DFT results

Q: What does DFT-r2SCAN give for iron on a lattice site in Ge (spin-polarized, total moment 2 μB at charge state 0 and 3 μB at charge state -1, not the lowest-energy structure but a metastable one at charge state -1) (remark: the spin is unsure; may be a broken-symmetry spin state; a lower electronic state was found; depends on the cell's size; the carrier changes its orbital on the way; such barriers missed their lab check, and real ones can be far lower)?
A: The electron capture barrier from Marcus theory (initial charge state 0) is 0.32 eV and the Marcus hole-capture barrier, q = -1 is 0.05 eV.

Q: What does DFT-HSE06 give for interstitial N in InGaZnO4 (P2/m) (with its cations ordered, net spin 0 μB at charge +3 and 1 μB at charge +2) (remark: an unsure charge correction; such barriers missed their lab check, and real ones can be far lower)?
A: The electron capture barrier from Marcus theory (initial charge state +3) is 0.07 eV, the classical hole capture barrier at charge +2 from the configuration coordinate diagram is 0.04 eV and the Marcus hole-capture barrier, q = +2 is 0.04 eV.

Q: What does DD-r2SCAN give for silver on a lattice site paired with a hydrogen interstitial in Si (net magnetization 1 μB (q = +1), 2 μB (q = 0)) (remark: the spin is unsure; such barriers missed their lab check, and real ones can be far lower)?
A: The electron capture barrier from Marcus theory (initial charge state +1) is 1.88 eV and the Marcus hole-capture barrier, q = 0 is 0.02 eV.

Q: What does DFT-r2SCAN give for a beryllium substitutional on hafnium in monoclinic HfO2 (net magnetization 1 μB (q = -1), 0 μB (q = -2)) (remark: it has rearranged away from the named sites; one charge is never the lowest (negative U); from an extrapolated curve; such barriers missed their lab check, and real ones can be far lower)?
A: The electron capture barrier from Marcus theory (initial charge state -1) is 2.32 eV.

Q: What does DFT-r2SCAN give for a platinum substitutional on gallium in β-Ga2O3 (Ga site in a shell of 6 O, mean radius 2.00 Å, charge states +1 and 0 with net moments of 0 μB and 1 μB respectively) (remark: the host also self-traps holes; from an extrapolated curve; such barriers missed their lab check, and real ones can be far lower)?
A: The Marcus hole-capture barrier, q = 0 is 0.33 eV.

Task: estimate the DD-r2SCAN result for a vacancy of N next to a vacancy of Si in beta-Si3N4 (P63/m) (on the N site with 3 Si neighbours at a mean 1.73 Å, net spin 2 μB at charge +1 and 1 μB at charge 0) (remark: the carrier changes its orbital on the way; such barriers missed their lab check, and real ones can be far lower).
Answer: Marcus hole-capture barrier, q = 0 0.12 eV

Task: estimate the DFT-r2SCAN result for a boron substitutional on germanium paired with a silicon vacancy in zinc-blende SiGe (ordered-alloy cell, N↑ − N↓ equivalent to 0 μB with defect charge +1 and 1 μB with defect charge 0) (remark: the carrier changes its orbital on the way; one charge would lose its carrier to a band; such barriers missed their lab check, and real ones can be far lower).
Answer: electron capture barrier from Marcus theory (initial charge state +1) 1.96 eV, classical hole capture barrier at charge 0 from the configuration coordinate diagram 0.03 eV and Marcus hole-capture barrier, q = 0 0.03 eV

Q: What does HISS give for a scandium substitutional on silicon in alpha-quartz SiO2 (net magnetization 1 μB (q = 0), 0 μB (q = -1)) (remark: the carrier changes its orbital on the way; such barriers missed their lab check, and real ones can be far lower)?
A: The Marcus hole-capture barrier, q = -1 is 0.05 eV.

Q: What does DFT-r2SCAN give for a palladium substitutional on zinc in ZnO (net magnetization 3 μB (q = +1), 2 μB (q = 0)) (remark: such barriers missed their lab check, and real ones can be far lower)?
A: The electron capture barrier from Marcus theory (initial charge state +1) is 0.01 eV, the classical hole capture barrier at charge 0 from the configuration coordinate diagram is 0.00 eV and the Marcus hole-capture barrier, q = 0 is 0.01 eV.

Task: estimate the DFT-r2SCAN result for a silicon substitutional on nitrogen in AlN (spin-polarized, total moment 0 μB at charge state +5 and 1 μB at charge state +4, not the lowest-energy structure but a metastable one at charge state +4) (remark: the same atoms are lower as another defect; it has rearranged away from the named sites; one charge is never the lowest (negative U); an unsure charge correction; the carrier changes its orbital on the way; one vibration describes it poorly; such barriers missed their lab check, and real ones can be far lower).
Answer: electron capture barrier from Marcus theory (initial charge state +5) 0.49 eV, classical hole capture barrier at charge +4 from the configuration coordinate diagram 0.17 eV and Marcus hole-capture barrier, q = +4 0.02 eV

Task: estimate the HISS result for a phosphorus vacancy in InP (net magnetization 1 μB (q = +2), 0 μB (q = +1)) (remark: one charge is never the lowest (negative U); one vibration describes it poorly; from an extrapolated curve; such barriers missed their lab check, and real ones can be far lower).
Answer: Marcus hole-capture barrier, q = +1 0.04 eV

Q: What does DFT-r2SCAN give for a manganese substitutional on hafnium in HfZrO4 (No. 7) (net magnetization 3 μB (q = 0), 4 μB (q = -1)) (remark: such barriers missed their lab check, and real ones can be far lower)?
A: The electron capture barrier from Marcus theory (initial charge state 0) is 0.46 eV.

Task: estimate the DD-r2SCAN result for a lanthanum vacancy in hexagonal La2O3 (No. 164) (spin-polarized, total moment 0 μB at charge state -1 and 1 μB at charge state -2, not the lowest-energy structure but a metastable one at charge state -2) (remark: a lower electronic state was found; one charge is never the lowest (negative U); the carrier changes its orbital on the way; one vibration describes it poorly; such barriers missed their lab check, and real ones can be far lower).
Answer: electron capture barrier from Marcus theory (initial charge state -1) 0.02 eV

Q: What does DD-r2SCAN give for a ruthenium substitutional on gallium in GaN (net magnetization 0 μB (q = +1), 1 μB (q = 0)) (remark: such barriers missed their lab check, and real ones can be far lower)?
A: The electron capture barrier from Marcus theory (initial charge state +1) is 0.07 eV, the classical hole capture barrier at charge 0 from the configuration coordinate diagram is 1.51 eV and the Marcus hole-capture barrier, q = 0 is 1.30 eV.

Q: What does HISS give for a phosphorus substitutional on oxygen in α-Al2O3 (net magnetization 1 μB (q = +4), 0 μB (q = +3)) (remark: it has rearranged away from the named sites; an unsure charge correction; such barriers missed their lab check, and real ones can be far lower)?
A: The electron capture barrier from Marcus theory (initial charge state +4) is 2.11 eV, the classical hole capture barrier at charge +3 from the configuration coordinate diagram is 0.76 eV and the Marcus hole-capture barrier, q = +3 is 0.44 eV.

Task: estimate the DD-r2SCAN result for a tellurium substitutional on oxygen in baddeleyite (ZrO2) (O site in a shell of 4 Zr, mean radius 2.21 Å, charge states +6 and +5 with net moments of 0 μB and 1 μB respectively) (remark: it has rearranged away from the named sites; one charge is never the lowest (negative U); an unsure charge correction; one vibration describes it poorly; such barriers missed their lab check, and real ones can be far lower).
Answer: electron capture barrier from Marcus theory (initial charge state +6) 0.61 eV

Task: estimate the DFT-HSE06 result for a silicon vacancy in sinoite (Si2N2O) (spin-polarized, total moment 0 μB at charge state -2 and 1 μB at charge state -3, not the lowest-energy structure but a metastable one at charge state -3) (remark: a lower electronic state was found; other motions may carry the capture; the carrier changes its orbital on the way; one vibration describes it poorly; such barriers missed their lab check, and real ones can be far lower).
Answer: Marcus hole-capture barrier, q = -3 0.08 eV